Simulation summary

Q: What does HISS give for N at the O position in cubic yttria (net spin 0 μB at charge +1 and 1 μB at charge 0) (remark: one charge is never the lowest (negative U); the spin is unsure; this method missed its lab check)?
A: The (0/+) charge transition level above the VBM is 1.85 eV and the (0/+) charge transition level below the CBM is 4.57 eV.

Q: What does PBEsol on HSE06 geometries give for B on Si's site next to interstitial Li in α-quartz SiO2 [P3221] (charge +1, spin 1/2, about C1 symmetry, nucleus: Li with 4 O at 1.90 to 2.07 Å, part of the defect, 1.9 Å from the atom with the most spin)?
A: The isotropic HFCC of ⁷Li is -2.57 MHz, the anisotropic ⁷Li hyperfine constant b (A∥ = a + 2b) is 2.63 MHz, the ⁷Li quadrupolar coupling constant C<sub>Q</sub> is 0.11 MHz and the integrated spin magnetization in the atom's Voronoi volume is 0.000 electrons.

Task: estimate the r2SCAN+rVV10 result for a C atom (bonded to H, 2 C and Hf; one of 5 alike) of intact adsorbed HfCp2Cl2 on bare Ru(0001) (coverage 0.99 per nm²) (remark: partly dissociated, with a bond stretched by over 18%).
Answer: bonded C–H distance 1.08 Å, length of the C–C bond 1.41 Å, bonded C–Hf distance 2.55 Å and height above the topmost non-hydrogen atom of the adsorbate-free surface 3.2 Å

Q: What does PBEsol give for ruthenium at the coincidence-lattice interface of molybdenum (110) with the tantalum-terminated (0001) face of WC-type TaN (one solute atom per 1.05 nm², matched at 15:14 surface cells, rotated by 0.4°, TaN strained by 1.4% and -0.7%) (remark: not checked against measurements; an idealized interface, with no sites tried inside the TaN)?
A: The impurity segregation energy from substitutional solution in bulk molybdenum, energetically most favourable site (negative if bound) is -0.58 eV.

Task: estimate the HSE06 result for interstitial hydrogen near the interface between HfO<sub>2</sub> and Ge(001) (1.2 Å into the Ge from interface 2, the lower (001) face of Ge against HfO2, bonded to 1 O at charge +1, bonded to 1 O at charge -1, Fermi level at the VBM of Ge, against H2 molecules) (remark: one site in one model; its depth differs with its charge; not checked against measurements).
Answer: E^f (q = +1) -0.23 eV

Task: estimate the r2SCAN molecular dynamics result for one impact of a neutral 50 eV Ar atom on p(2×2)-reconstructed Si(100) (initially bare, buckled dimers) after an uptake of 10.2 Cl atoms nm⁻² (incident along the normal, aimed at a point 0.1 Å from the highest atom, which is Cl, on a line that passes 0.10 Å from Cl 1.0 Å above the top and 1.68 Å from Si at the top, slab at 0 K, depths below the host's highest atom, negative above it) (remark: one trajectory, not a mean).
Answer: distance from the impinging particle to its closest neighbor after 61.7 fs of simulation time 2.95 Å, distance from the impinging particle to its closest neighbor after 102.9 fs of simulation time 3.18 Å and distance from the impinging particle to its closest neighbor after 144.9 fs of simulation time 3.87 Å

Task: estimate the r2SCAN ΔSCF on HSE06 geometries result for a Si atom (bonded to 1 H at 1.51 Å and 3 N at 1.68 to 1.78 Å; 2.3 Å from the defect's centre; 2.1 Å into the amorphous Si3N4 from the interface at the metal face (0001) of Al0.25Ga0.75N) at interstitial H (charge +1; 1.8 Å into the amorphous Si3N4 from the interface at the metal face (0001) of Al0.25Ga0.75N) in a stack of Si<sub>3</sub>N<sub>4</sub>/Al<sub>0.25</sub>Ga<sub>0.75</sub>N (polar faces) (remark: atoms' shifts narrowly missed their lab check; one small model of the interface; includes a wider rearrangement of the stack; a bond of the stack has broken; the frozen core made Si's shifts 12% too large in test molecules).
Answer: Si 2p CLS vs. mean BE inside defect-free a-Si<sub>3</sub>N<sub>4</sub> -0.82 eV

Task: estimate the HSE06 result for Nb at the Zr position adjacent to C at the O position in m-zirconium dioxide (in its lowest form at each charge) (remark: not checked against measurements).
Answer: formation energy change ΔE<sub>form</sub> at the VBM for defect charge -1 and a -1.5% hydrostatic change in cell volume 33 meV, formation energy change ΔE<sub>form</sub> at the VBM for defect charge -1 and a +1.5% hydrostatic change in cell volume -8 meV, formation energy at -2% (001) biaxial strain relative to the unstrained crystal, charge state -1, Fermi level at the valence band maximum 97 meV, formation energy at +2% (001) biaxial strain relative to the unstrained crystal, charge state -1, Fermi level at the valence band maximum -34 meV, strain-induced shift in formation energy for charge state q = -1 with E<sub>F</sub> at the valence band maximum, uniaxial stress along [100], ε = -1% 41 meV and strain-induced shift in formation energy for charge state q = -1 with E<sub>F</sub> at the valence band maximum, uniaxial stress along [100], ε = +1% -35 meV

Q: What does r2SCAN give for an O atom (bonded to 2 Ga and 1 Zn; 3.56 Å from the defect) at an O vacancy holding one H (charge +1; as H on metal; the missing O was bonded to 3 Ga; nearest metals Ga at 1.8 Å, Ga at 1.8 Å, Ga at 3.3 Å, Ga at 3.4 Å and Ga at 3.4 Å) in amorphous phase of In-Ga-Zn-O with 1:3:2 cation stoichiometry (remark: not checked against measurements; a learned potential made the glass; without the cell's charged background, about 0.2 eV higher per unit of positive charge; with the core hole its sign may differ)?
A: The initial-state ΔBE(O 1s) vs. the O mean in the defect-free film is 0.08 eV and the change in the atom's initial-state O 1s binding energy on introducing the defect is -0.06 eV.

Task: estimate the r2SCAN+rVV10 on r2SCAN geometries result for interstitially incorporated Co in amorphous SrTiO<sub>3</sub> (mean over cells' lowest sites) (remark: not checked against measurements; a learned potential made the glass).
Answer: (2+/3+) charge transition level above the VBM 0.82 eV, (+/2+) charge transition level above the VBM 2.39 eV and (0/+) charge transition level above the VBM 3.25 eV

Q: What does optB88-vdW//rev-vdW-DF2 give for the reaction IrCp(CO)2* → Ir(cyclo[CCHCHCHCH])(CO)2* + H* on Ir(111) precovered with 5.6 NH per nm² (1.61 nm² cell) (remark: the same calculation in rev-vdW-DF2 missed its lab check on clean surfaces' barriers; the layer has a lower arrangement that the search missed; counts from the reactant's rearranged layer; the top may be too high, as its layer is in a higher form than the reactant's; the search may have missed a lower arrangement of the layer)?
A: The E<sub>TS</sub> relative to the gas-phase reactant is -0.99 eV.

Task: estimate the r2SCAN on HSE06 geometries result for a N vacancy adjacent to Ca at the Al position in w-aluminum nitride (charge -1, spin 1/2, about C1 symmetry, nucleus: N with 4 Al at 1.86 to 1.91 Å, 4.91 Å from the atom with the most spin).
Answer: ¹⁴N nuclear quadrupole coupling constant 0.15 MHz and integrated spin magnetization in the atom's Voronoi volume 0.056 electrons

Task: estimate the r2SCAN ΔSCF on r2SCAN+rVV10 geometries result for an O atom (bonded to S and Zn of the surface; O-surface S 1.51 Å, O-surface Zn 1.96 Å; one of 2 alike) of reacted O3 (split into 3 × O (on S and Zn)) on bare zinc-blende ZnS(110) (coverage 0.82 per nm²) (remark: not checked against measurements; other products may be lower).
Answer: O 1s binding energy shift relative to O bonded to O in gas-phase O<sub>3</sub> -5.18 eV, initial-state contribution to the O 1s core-level shift relative to O bonded to O in gas-phase O<sub>3</sub> -2.86 eV and final-state relaxation contribution to the O 1s chemical shift referenced to O bonded to O in the free O<sub>3</sub> molecule -2.32 eV

Q: What does TASK on r2SCAN+rVV10 geometries give for 2H-MoS2 (P63/mmc) with Te on 1% of the S sites (3.7×10²⁰ cm⁻³) (bulk layered crystal, periodic array of neutral dopants, at the undoped r2SCAN+rVV10 lattice, no spin-orbit coupling) (remark: not checked against measurements)?
A: The energy of the conduction valley at K relative to the valley between Γ and K (undoped host) is -0.072 eV and the change on doping in the energy of the conduction valley at K relative to the valley between Γ and K is 0.027 eV.

Task: estimate the r2SCAN+rVV10 on r2SCAN geometries result for interstitially incorporated Ta in amorphous Si<sub>2</sub>N<sub>2</sub>O (Fermi level at mid-gap) (remark: not checked against measurements; a learned potential made the glass; the guest binds to a flaw of the glass in some cells).
Answer: energetically favoured charge state 1 e

Q: What does r2SCAN+rVV10 give for a Si atom (in a molecule with no bond to the surface; bonded to 2 H and 2 N) of intact adsorbed SiH2(NEt2)2 on hydroxyl-covered (0001) face of alpha-Al<sub>2</sub>O<sub>3</sub> bearing 15.3 bridged OH groups per square nanometre (coverage 0.73 per nm²)?
A: The shortest Si-H bond distance is 1.48 Å, the longest Si-H bond distance is 1.49 Å, the bonded Si–N distance is 1.72 Å and the height above the topmost non-hydrogen atom of the adsorbate-free surface is 4.9 Å.

Q: What does HSE06 on r2SCAN geometries give for an extra Mo atom in amorphous Sc2O3 (charge +4, Fermi level at mid-gap, mean over cells' lowest sites) (remark: not checked against measurements; a learned potential made the glass)?
A: The insertion energy relative to an isolated Mo atom is -6.53 eV.

Task: estimate the HISS result for interstitial H near the interface of SiO2 on relaxed Si0.25Ge0.75(001) (2.8 Å into the amorphous SiO2 from interface 2, bonded to 1 Ge at charge +1, bonded to 1 H at charge -1, Fermi level at the VBM of Si0.25Ge0.75, against H2 molecules) (remark: one site in one model; the defect moves or rebonds away from this site; not checked against measurements).
Answer: E^f (q = 0) 0.99 eV and E^f (q = -1) 1.54 eV

Task: estimate the r2SCAN+rVV10 result for the ligand transfer F* + GaCl3 → Cl* + GaFCl2, which hands Cl to a top Al atom (originally bonded to 5 F) on α-AlF<sub>3</sub>(01-12), 5c site (1.92 nm² cell) (remark: not checked against measurements; the ligand ends on another atom).
Answer: reaction energy from the most stable bound state found to the separated products 2.82 eV

Q: What does r2SCAN+rVV10//rev-vdW-DF2 give for Si<sub>3</sub>H<sub>8</sub>* → SiH<sub>3</sub>SiH<sub>2</sub>* + SiH<sub>3</sub>* on tetragonal MoSi<sub>2</sub>(112) (Si-terminated) with 5.6 I/nm² preadsorbed (1.24 nm² cell) (remark: the same calculation in rev-vdW-DF2 missed its lab check on clean surfaces' barriers; the surface itself rearranges; the layer rearranges into a higher form than its reference, and a lower one may exist; the barrier may be far too high, as the path may not begin at the reactant's lowest pose; the search may have missed a lower arrangement of the layer; only an estimate, as no saddle converged)?
A: The E<sub>a</sub> of the reverse step, with the products adsorbed apart as the reference is 2.84 eV.

Q: What does PBE0-D3(BJ)/SMD//B3LYP-D4 give for Si-Si bond oxidation by H<sub>2</sub>O<sub>2</sub> in water (silicon cluster model SiF<sub>3</sub>-SiH<sub>2</sub>SiH<sub>3</sub>) (3 further explicit waters, etchant at 1 mol/L, multistep oxidation) (remark: this method missed its lab check)?
A: The ΔG of the reactant complex vs. separated reactants (25 °C) is 31.6 kJ mol⁻¹, the G(TS1) − G(separated reactants) for Si–O formation at 25 °C is 32.5 kJ mol⁻¹, the Gibbs free energy at 25 °C of adduct intermediate Int1 referenced to the infinitely separated reactants is 27.9 kJ mol⁻¹, the ΔG(IM2) relative to isolated reactants (adduct, T = 25 °C) is 27.4 kJ mol⁻¹, the Gibbs energy of the third transition state relative to the separated reactants (Si-O forming, Si-Si breaking, O-O breaking and H transfer, 25 °C) is 45.1 kJ mol⁻¹ and the G(product complex) − G(separated reactants) at 25 °C is -492.2 kJ mol⁻¹.

Task: estimate the HSE06 result for one N atom replacing one O atom in amorphous Ga-Zn oxide (Ga:Zn atomic ratio 1:1) (at an O site originally bonded to Ga at 1.86 Å, Ga at 1.87 Å, Zn at 1.93 Å) (remark: a learned potential made the glass; not checked against measurements, and a related check on crystals missed; one site in one model).
Answer: energy of the oxygen vacancy filling reaction with half a molecule of N<sub>2</sub> (defect charge 0 unfilled and -1 filled, Fermi level at the conduction band minimum, negative if favoured) 0.12 eV and energy of the oxygen vacancy filling reaction with half a molecule of N<sub>2</sub> (defect charge +2 unfilled and -1 filled, Fermi level at the conduction band minimum, negative if favoured) -1.18 eV

Q: What does r2SCAN give for Mo self-diffusion along the coincidence interface of Mo(110) with N-terminated TiN(111) (matched at 14:13 surface cells, rotated by 0.8°, TiN strained by 0.2% and -2.7%) (remark: this method missed its lab check; an idealized interface; may depend on the cell's width)?
A: The vacancy formation energy E<sub>v</sub>^f (Mo) is 1.34 eV and the molybdenum self-interstitial formation energy is 3.19 eV.

Q: What does r2SCAN give for W-site Ge in amorphous W<sub>2</sub>C (mean over sites) (remark: not checked against measurements; a learned potential made the glass)?
A: The substitutional defect formation energy (bulk Ge and bulk W reservoirs) is 1.08 eV.

Q: What does PBEsol on HSE06 geometries give for Sb on Hf's site in HfSiO4 [I41/amd] (charge -2, spin 1/2, about D2d symmetry, nucleus: O with 1 Si at 1.61 Å, 1 Hf at 2.13 Å and 1 Sb at 2.25 Å, 2.25 Å from the atom with the most spin, mean of 4 alike) (remark: this charge is never the stable one)?
A: The ¹⁷O A<sub>iso</sub> is -11.1 MHz, the uniaxial hyperfine constant b of the oxygen-17 nucleus (A∥ = a + 2b) is -0.91 MHz, the ¹⁷O nuclear quadrupole coupling e²Qq/h is -2.77 MHz and the integrated spin magnetization in the atom's Voronoi volume is 0.019 electrons.

Q: What does HSE06 on r2SCAN geometries give for a Zn atom (bonded to 6 O; to 5 O without the defect; 2.61 Å from the defect) at interstitial H (charge -1; as a hydroxyl; nearest metals Zn at 2.4 Å, Zn at 2.6 Å, Ga at 2.7 Å, In at 2.7 Å and In at 3.0 Å) in amorphous phase of In-Ga-Zn-O with 3:2:1 cation stoichiometry (remark: such values missed their lab check; a learned potential made the glass; metals trap two of the electrons, and in HSE06 such forms are almost never as stable as charge +1; includes a lasting rearrangement of the glass)?
A: The ⁶⁷Zn quadrupole coupling C_Q (eQV_zz/h) is -5.1 MHz.

Task: estimate the r2SCAN on HSE06 geometries result for Au at the Ga position in zinc-blende gallium(III) arsenide [F-43m] (charge +1, spin 3/2, about C3v symmetry, nucleus: As with 4 Ga at 2.45 to 2.46 Å, 6.21 Å from the atom with the most spin, mean of 3 alike) (remark: the ground state is unsure; rough, as it's sensitive to the k-mesh).
Answer: eQV_zz/h at the ⁷⁵As nucleus 16.4 MHz

Q: What does r2SCAN+rVV10//rev-vdW-DF2 give for the splitting of adsorbed C<sub>2</sub>H<sub>2</sub> into adsorbed CHC and one hydrogen adatom on the silicon-terminated (210) face of HfSi (axis lengths b < c < a) (remark: not checked against measurements)?
A: The reaction energy for separately adsorbed reactants and products is 0.55 eV.

Q: What does DD-r2SCAN give for Li on C's site in C [Fd-3m] (net spin 2 μB at charge +1 and 3 μB at charge 0) (remark: the spin is unsure; such values missed their lab check)?
A: The emission linewidth at 0 K for electron capture by the +1 charge state is 0.20 eV and the PL band width W(0 K) for hole capture by the 0 state is 0.16 eV.

Q: What does RPBE//r2SCAN+rVV10 give for the etch step (*Ge)GeCl3 + HCl(g) → *GeH + GeCl4(g) (HCl breaking the last Ge-Ge back bond; once the site has reacted with 2 Cl2) on Cl-terminated Si<sub>0.5</sub>Ge<sub>0.5</sub>(100)-(2×1) with one Cl per dimer atom (at the Ge that starts bonded to Cl at 2.17, Cl at 2.17, Cl at 2.18 and Ge at 2.57 Å, whose 2.57 Å bond breaks, 1.22 nm² cell) (remark: r2SCAN+rVV10 missed its lab check on barriers; includes the strain of a crowded layer; may include the relief of strain in an etched pit; one random arrangement of the alloy)?
A: The energy barrier for the back reaction from the adsorbed product complex is 2.51 eV.

Q: What does harmonic transition-state theory on optB88-vdW//rev-vdW-DF2 give for the step TiCl<sub>4</sub>* + SiCl<sub>3</sub>* → TiCl<sub>3</sub>* + SiCl<sub>4</sub>* on the Si/Ti-terminated (131) facet of C54-TiSi<sub>2</sub> (axes a < b < c) (remark: the same calculation in rev-vdW-DF2 missed its lab check on barriers; further bonds break past the saddle)?
A: The log10 of the forward reaction rate per site in s⁻¹ at unit coverages and 200 °C is -2.1, the log10 of the forward reaction rate per site in s⁻¹ at unit coverages and 300 °C is 0.5, the log10 of the forward reaction rate per site in s⁻¹ at unit coverages and 400 °C is 2.3 and the log10 of the site-normalized backward rate constant in s⁻¹ at unit coverages, 300 °C is 12.1.

Q: What does HISS give for O-deficient site (V_O) with 2 F added, close to the a-HfO<sub>2</sub>/a-InGaZnO<sub>4</sub> interface (5.7 Å into the amorphous HfO2 from interface 1) (remark: one site in one model; a lower structure may be missing; not checked against measurements)?
A: The E<sub>B</sub> (positive = exothermic binding) from 2 atomic F, midgap E<sub>F</sub> in a-InGaZnO<sub>4</sub> is 5.97 eV and the −ΔE for the capture of 2 free F atoms, E<sub>F</sub> at the CBM of a-InGaZnO<sub>4</sub> is 9.52 eV.